compound & symmetry & case & method & remark & result \\
\hline
monoclinic HfO2 & P21/c & Pb on Hf's site, in its lowest form at each charge & HSEsol & not checked against measurements & relaxation volume (charge 0) 3.9 Å³; slope of the formation energy with tensile biaxial strain in the (001) plane (charge 0) -61 meV/%; slope of the formation energy with tensile strain under uniaxial stress along [100] (charge 0) -18 meV/% \\
a rearranged form of amorphous Al2O3 with OH, after replacing 3.6 OH per nm² by Br & - & 1.11 nm² cell & rev-vdW-DF2//r2SCAN+rVV10 & a rebuilt layer, which a real surface needn't reach; one patch of a glass that a learned potential made & shift of the vacuum level from the unmodified surface (against the potential deep in the slab) 2.38 eV \\
bare buckled-dimer Si(100)-p(2×2) surface & - & band of the C-H stretch of CH2 bonded to C and N (the higher in wavenumber of 2 such; 2 modes per cell) at the reacting site after the step Hf(NEtMe)4 → Hf(NEtMe)3* + NEtMe*, cell covering 1.2 square nanometres & r2SCAN+rVV10 & the product may have lower forms & mean length of the stretching bonds 1.097 Å; Cartesian force constant between the bond's two atoms (along the bond) 28.5 eV/Å²; share of the named motion in the band 79 % \\
a-In2O3 & - & O atom (bonded to 4 In; 3.15 Å from the defect) at an O vacancy holding two H (charge 0; as two H on metals; the missing O was bonded to 4 In; nearest metals In at 2.0 Å, In at 2.1 Å, In at 2.9 Å, In at 3.2 Å and In at 3.6 Å) & LAK on r2SCAN geometries & such values missed their lab check; a learned potential made the glass; the structure isn't a minimum in HSE06 & quadrupole coupling C_Q of ¹⁷O -1.38 MHz \\
OH-terminated amorphous SiO2 (4.1 OH nm⁻²) & - & reaction OH* + CF3C2H4SH → C3H4F3S* + H2O, at a gas pressure of 10 Pa, in a 1.45 nm² simulation cell & transition-state theory on optB88-vdW//r2SCAN+rVV10 & r2SCAN+rVV10 missed its lab check on sticking probabilities; an unconfirmed saddle; one patch of a glass that a learned potential made; the slab has a lower form; with estimated vibrations & Arrhenius activation energy of the reaction from the adsorbed state (250 °C) 1.42 eV; log10 of the rate constant of the reaction from the adsorbed state in s⁻¹ (250 °C) -1.7; log10 of the reverse rate constant in s⁻¹ (250 °C) 9.1; log10 of the reaction probability per collision (250 °C) -10.9 \\
AlCl-covered Al-terminated Al3Ti(110) & - & 1.4 nm² of surface per periodic cell & r2SCAN+rVV10//rev-vdW-DF2 & not checked against measurements; at best metastable in rev-vdW-DF2; lies above a mixture of thinner and denser layers in rev-vdW-DF2 & mean adsorption energy per adsorbate (negative if bound) (4.3 per nm²) -2.42 eV \\
MoI4 adsorbed on Si-terminated tetragonal MoSi2(112) & - & - & optB88-vdW//rev-vdW-DF2 & the same calculation in rev-vdW-DF2 missed its lab check; some starts fell apart, so it may be short-lived & adsorption energy (negative if bound) -3.39 eV; formation energy (against Mo(s), HI(g) and H2(g)) -4.66 eV \\
a-InGaZnO4 (cooling rate 270 K/ps) & - & O atom (bonded to 1 In, 1 Ga and 1 Zn; to 1 In, 1 Ga and 2 Zn without the defect; 3.36 Å from the defect) at interstitial H (charge -1; as a hydroxyl; nearest metals Ga at 2.5 Å, Zn at 2.6 Å, Zn at 2.7 Å, In at 2.7 Å and Zn at 2.8 Å) & LAK on r2SCAN geometries & such values missed their lab check; a learned potential made the glass; it may ionize in a larger cell; metals trap two of the electrons, and in HSE06 such forms are almost never as stable as charge +1; includes a lasting rearrangement of the glass & quadrupole coupling C_Q of ¹⁷O 3.81 MHz \\
reaction Ru(acac)3(g) + 15/2 H2(g) → Ru(s) + 6 CO(g) + 9 CH4(g) & - & acac: acetylacetonate & ωB97M(2) with measured sublimation enthalpies & the same calculation in ωB97M-V missed its lab check & reaction enthalpy at 298 K -2.93 eV \\
gaseous InMeF & - & name: fluoro(methyl)indium & binary-encounter-Bethe (BEB) theory on Hartree-Fock orbitals with an ωB97M-V threshold & not checked against measurements & peak total electron-impact ionization cross section 7.78 Å²; electron energy at the peak of the ionization cross section 86 eV \\
Ni(CO)4* dissociation into Ni(CO)3* and CO* on the Al/Ni-terminated NiAl(110) surface & - & - & harmonic transition-state theory on rev-vdW-DF2 & this method missed its lab check on barriers & log10 of the forward rate constant in s⁻¹ (200 °C) 10.5; log10 of the forward rate constant in s⁻¹ (300 °C) 10.8; log10 of the forward rate constant in s⁻¹ (400 °C) 11.1; log10 of the backward rate constant in s⁻¹ (300 °C, per site at unit coverages) -2.8; log10 of the reaction probability per collision from the gas (300 °C) -1.7 \\
the aqueous cleavage of the Si-O bond of Si(OSi(OH)3)(OH)2-OSi(OH)3 (a cluster model of SiO2) by OH⁻ & - & 3 further explicit waters, etchant at 1 mol/L, associative path & r2SCAN-D4/SMD//B3LYP-D4 & this method missed its lab check; the change with temperature is unreliable & log10 of the Eyring rate per bond in s⁻¹ (80 °C, 1 mol/L of etchant) 4.2 \\
isolated neutral K–Ti diatomic system & - & lowest state found, E(AB) − E(A) − E(B) & scalar-relativistic PBE0 & not checked against measurements & interaction energy (0.5 Å apart) 885.9 eV; interaction energy (0.6 Å apart) 530.2 eV; interaction energy (0.7 Å apart) 323.5 eV; interaction energy (0.8 Å apart) 195.5 eV; interaction energy (0.9 Å apart) 123.3 eV; interaction energy (1 Å apart) 82.94 eV \\
rutile SnO2 & - & substitutional Ga impurity at the Sn site, charge +1, spin 1, about C2v symmetry, nucleus: Sn with 6 O at 2.06 to 2.07 Å, 4.68 Å from the atom with the most spin, mean of 2 alike & HSE06 & the isotropic part lacks core polarization & isotropic ¹¹⁹Sn hyperfine coupling a 6.41 MHz; axial ¹¹⁹Sn hyperfine coupling b (A∥ = a + 2b) 0.15 MHz \\
tetragonal SnO & - & substitutional Zr impurity at the Sn site, best-case growth conditions for incorporation, μ_Zr = -5.56 eV and μ_Sn = 0 eV with the elemental standard states as zero & r2SCAN+rVV10 with HSE06 band edges & an unsure finite-size correction; not checked against measurements & formation energy with Fermi level at valence band top (charge +1) 2.90 eV; formation energy with Fermi level in mid gap 3.04 eV \\
amorphous In-Ga-Zn-O (In:Ga:Zn = 1:1:2) & - & In atom (bonded to 6 O; 3.74 Å from the defect) at an O vacancy holding one H (charge +1; as H on metal; the missing O was bonded to 1 In, 1 Ga and 2 Zn; nearest metals Zn at 2.0 Å, Zn at 2.0 Å, In at 2.2 Å, Ga at 2.5 Å and Zn at 3.4 Å) & LAK on r2SCAN geometries & such values missed their lab check, which had only other elements; a learned potential made the glass & quadrupole coupling C_Q of ¹¹⁵In 194 MHz \\